{"formula": "bare Mo(110)", "case": "MoCl5 adsorbed on a full inhibitor layer of diethyl sulfide (bound by Et2S → C2H5S* + C2H5*; 2.6 per nm²), less one molecule per cell,, 1.54 nm² cell", "xc": "r²SCAN+rVV10", "remark": "the reference layer relaxed to a lower form", "closest Cl···Mo contact, Cl of the molecule to Mo of the surface [Å]": 2.49, "shortest Mo–Mo distance between the molecule and the surface [Å]": 2.55, "z(Mo, precursor) − z(top heavy atom, undisturbed layer) [Å]": -1.7, "q_Bader of the adsorbed molecule [e]": -2.00}